At the r2SCAN+D3(BJ) level, As₄SO₃ (P1) (remark: doubtful: the cell and its end members may not have kept one structure) shows a ΔH_mix relative to AsS (C2/m) and AsO (C2/m) of 33.02 meV atom⁻¹.